CsSbF6 in R-3, on the lattice of CsBrF6; revPBE; theoretical smallest direct gap 5.431 eV
rhombohedral Sb in R-3m; DFT (PBEsol); incompressibility 45 GPa; vs expt.: bulk modulus 38.3 GPa (298 K, isothermal)
Heusler LuCu2In in Fm-3m, on the lattice of ZrCu2In; DFT (PBEsol); theoretical VBM–CBM gap 0.00 eV
diamond-cubic Ge in Fd-3m, at 4.5 GPa; GFN1-xTB (tight binding); density of states within about 0.2 eV of the Fermi energy 0.036 states/eV per atom